First-principles data

| Compound | Symmetry | System | Functional | Remark | Result |
|---|---|---|---|---|---|
| VW$_{2}$N$_{3}$ (vanadium tungsten nitride) | Amm2, orthorhombic | sheared by +2.25% between the [010] and [100] axes | DFT-PBE | - | density of electronic states g(E) within roughly 0.2 eV on either side of the Fermi level 0.517 states/eV per atom; strain energy 2.533 meV per atom; shear component of the stress tensor 3.625 GPa |
| PtPd$_{3}$Ge$_{4}$ (platinum palladium germanide) | Pm, monoclinic | biaxial ε$_{∥}$ = -1%, (001) plane | DFT-PBEsol | - | density of electronic states g(E) within roughly 0.2 eV on either side of the Fermi level 0.302 states/eV per atom; strain energy 1.916 meV per atom; mean in-plane stress (negative in compression) -1.854 GPa |
| HfPtSe$_{3}$Te | P3m1, trigonal | biaxial ε$_{∥}$ = +2%, (0001) plane | optB88-vdW | - | density of electronic states g(E) within roughly 0.2 eV on either side of the Fermi level 0.148 states/eV per atom; strain energy 8.372 meV per atom; mean in-plane stress (negative in compression) 2.550 GPa |
| FeCoNi intermetallic | Imm2, orthorhombic | - | DFT-PBEsol | - | density of electronic states g(E) within roughly 0.2 eV on either side of the Fermi level 1.137 states/eV per atom; mean magnitude of the group velocity on the Fermi surface 2.474 10⁵ m/s; spin polarisation of the electronic states near the Fermi level -70.85 %; maximum local spin moment 2.596 μ_B |
| BiTaTe$_{2}$Se$_{2}$ | P3m1, trigonal | - | DFT (LDA) | - | density of electronic states g(E) within roughly 0.2 eV on either side of the Fermi level 0.737 states/eV per atom |
| MoAg$_{6}$ intermetallic | Fm$\bar{3}$m, cubic | - | DFT-PBEsol | - | density of electronic states g(E) within roughly 0.2 eV on either side of the Fermi level 0.503 states/eV per atom; spin polarisation of the electronic states near the Fermi level -5.95 %; maximum local spin moment 2.314 μ_B |
| VN | P63/mmc | -1% biaxial strain in the (0001) plane | RPBE | - | density of electronic states g(E) within roughly 0.2 eV on either side of the Fermi level 0.342 states/eV per atom; mean magnitude of the group velocity on the Fermi surface 2.762 10⁵ m/s |
| TiNbCo$_{4}$ intermetallic | F$\bar{4}$3m, cubic | (001) biaxial strain, ε$_{∥}$ = +1.5%, ε$_{⊥}$ = 0 | DFT (LDA) | - | density of electronic states g(E) within roughly 0.2 eV on either side of the Fermi level 1.647 states/eV per atom; spin polarisation of the electronic states near the Fermi level -1.72 %; maximum local spin moment 0.141 μ_B |
| PtPdSi$_{2}$ (platinum palladium silicide) | P2$_{1}$/m, monoclinic | biaxial ε$_{∥}$ = -2%, (001) plane | DFT-PBEsol | - | density of electronic states g(E) within roughly 0.2 eV on either side of the Fermi level 0.247 states/eV per atom; strain energy 10.01 meV per atom; mean in-plane stress (negative in compression) -5.638 GPa |
| CoCu$_{3}$ intermetallic | P4/mmm, tetragonal | - | DFT-PBEsol | - | density of electronic states g(E) within roughly 0.2 eV on either side of the Fermi level 0.731 states/eV per atom; mean magnitude of the group velocity on the Fermi surface 3.746 10⁵ m/s; spin polarisation of the electronic states near the Fermi level -57.66 %; maximum local spin moment 1.618 μ_B |
| Fe$_{4}$Co$_{5}$Ni intermetallic | P4/mmm, tetragonal | under uniaxial strain of +3% in the [100] direction | DFT-PBEsol | - | density of electronic states g(E) within roughly 0.2 eV on either side of the Fermi level 0.918 states/eV per atom; spin polarisation of the electronic states near the Fermi level -64.36 %; maximum local spin moment 2.675 μ_B; strain energy 2.508 meV per atom; uniaxial tensile stress (negative in compression) 2.235 GPa |
| hcp Ta | - | - | PW91 | - | density of electronic states g(E) within roughly 0.2 eV on either side of the Fermi level 1.290 states/eV per atom; mean magnitude of the group velocity on the Fermi surface 4.944 10⁵ m/s |
| TiSi (titanium silicide) | Cmmm, orthorhombic | biaxial ε$_{∥}$ = -1.5%, (001) plane | SCAN | - | density of electronic states g(E) within roughly 0.2 eV on either side of the Fermi level 0.487 states/eV per atom |
| PtNi$_{2}$PdGe$_{2}$Si$_{2}$ | Pm, monoclinic | lattice fixed to that of PtCoNi$_{2}$Ge$_{2}$Si$_{2}$ | DFT-PBE | - | density of electronic states g(E) within roughly 0.2 eV on either side of the Fermi level 0.233 states/eV per atom |
| Ru2Co | C2/c | on the lattice of Ru2Rh | DFT (LDA) | - | density of electronic states g(E) within roughly 0.2 eV on either side of the Fermi level 1.165 states/eV per atom; spin polarisation of the electronic states near the Fermi level -7.06 % |
| ordered Sn$_{0.6}$Ge$_{0.4}$ | P4/mbm, tetragonal | under uniaxial strain of +1% in the [110] direction | AM05 | - | density of electronic states g(E) within roughly 0.2 eV on either side of the Fermi level 0.471 states/eV per atom |
| Fe$_{2}$PtNi intermetallic | I4/mmm, tetragonal | - | DFT-PBE | - | density of electronic states g(E) within roughly 0.2 eV on either side of the Fermi level 0.597 states/eV per atom; mean magnitude of the group velocity on the Fermi surface 4.442 10⁵ m/s; spin polarisation of the electronic states near the Fermi level -37.78 %; maximum local spin moment 2.753 μ_B |
| Eu2SrPBi | P4/mmm | on the lattice of Ba2SrPBi | DFT-PBE | doubtful | density of electronic states g(E) within roughly 0.2 eV on either side of the Fermi level 0.726 states/eV per atom; spin polarisation of the electronic states near the Fermi level 91.27 % |
| VRuO3 | R32 | - | RPBE | - | density of electronic states g(E) within roughly 0.2 eV on either side of the Fermi level 0.492 states/eV per atom; spin polarisation of the electronic states near the Fermi level 89.63 %; maximum local spin moment 1.192 μ_B |
| InNbS$_{4}$ (indium niobium sulfide) | P$\bar{6}$m2, hexagonal | under uniaxial strain of +3% in the [11$\bar{2}$0] direction | optB86b-vdW | - | density of electronic states g(E) within roughly 0.2 eV on either side of the Fermi level 1.022 states/eV per atom |
| InPN$_{2}$ | P3m1, trigonal | - | DFT-PBEsol | - | density of electronic states g(E) within roughly 0.2 eV on either side of the Fermi level 0.231 states/eV per atom; mean magnitude of the group velocity on the Fermi surface 5.052 10⁵ m/s |
| CsCl-type PdLi | Pm$\bar{3}$m, cubic | biaxial ε$_{∥}$ = +2%, (001) plane | DFT-r2SCAN | - | density of electronic states g(E) within roughly 0.2 eV on either side of the Fermi level 0.289 states/eV per atom; mean magnitude of the group velocity on the Fermi surface 8.449 10⁵ m/s; strain energy 3.003 meV per atom; mean in-plane stress (negative in compression) 1.897 GPa |
| TiWO$_{5}$ (titanium tungsten oxide) | Amm2, orthorhombic | (010) biaxial strain, ε$_{∥}$ = +2.4%, ε$_{⊥}$ = 0 | DFT-r2SCAN | doubtful | density of electronic states g(E) within roughly 0.2 eV on either side of the Fermi level 0.051 states/eV per atom |
| ordered Zr$_{0.2}$Ti$_{0.8}$N | I4/m, tetragonal | uniaxial strain ∥ [100]: -4.5%, transverse dimensions constant | DFT-PBEsol | - | density of electronic states g(E) within roughly 0.2 eV on either side of the Fermi level 0.394 states/eV per atom; strain energy 41.44 meV per atom; uniaxial tensile stress (negative in compression) -32.32 GPa |
| Ag$_{2}$CuSn intermetallic | Pmn2$_{1}$, orthorhombic | biaxial ε$_{∥}$ = -1.6%, (100) plane | DFT-PBEsol | - | density of electronic states g(E) within roughly 0.2 eV on either side of the Fermi level 0.255 states/eV per atom; strain energy 4.085 meV per atom; mean in-plane stress (negative in compression) -2.524 GPa |
| Sr$_{2}$Ta$_{2}$Ir$_{4}$Ga intermetallic | C2/m, monoclinic | lattice fixed to that of Sr$_{2}$Zr$_{2}$Ir$_{4}$Ga | DFT-PBE | - | density of electronic states g(E) within roughly 0.2 eV on either side of the Fermi level 0.529 states/eV per atom |
| TaHf2VC2 | Cm | - | DFT-r2SCAN | - | density of electronic states g(E) within roughly 0.2 eV on either side of the Fermi level 0.558 states/eV per atom |
| CoNi$_{3}$B$_{2}$ (cobalt nickel boride) | Fmm2, orthorhombic | under uniaxial strain of -3% in the [001] direction | DFT-PBE | - | density of electronic states g(E) within roughly 0.2 eV on either side of the Fermi level 0.686 states/eV per atom; spin polarisation of the electronic states near the Fermi level -15.16 %; maximum local spin moment 0.710 μ_B; strain energy 9.047 meV per atom; uniaxial tensile stress (negative in compression) -11.44 GPa |
| TiW$_{2}$ intermetallic | Cmmm, orthorhombic | biaxial ε$_{∥}$ = +1.5%, (001) plane | DFT-PBE | - | density of electronic states g(E) within roughly 0.2 eV on either side of the Fermi level 1.006 states/eV per atom; strain energy 6.595 meV per atom; mean in-plane stress (negative in compression) 4.343 GPa |
| PtAg$_{2}$H$_{2}$ (platinum silver hydride) | Immm, orthorhombic | - | revTPSS | - | density of electronic states g(E) within roughly 0.2 eV on either side of the Fermi level 0.134 states/eV per atom |
| ordered Zr$_{0.5}$Ti$_{0.5}$Sn | Pmn2$_{1}$, orthorhombic | biaxial ε$_{∥}$ = -0.75%, (010) plane | DFT-r2SCAN | - | density of electronic states g(E) within roughly 0.2 eV on either side of the Fermi level 0.367 states/eV per atom; strain energy 0.884 meV per atom; mean in-plane stress (negative in compression) -0.929 GPa |
| Ti$_{4}$CAs | I$\bar{4}$m2, tetragonal | - | DFT-PBE | - | density of electronic states g(E) within roughly 0.2 eV on either side of the Fermi level 0.944 states/eV per atom |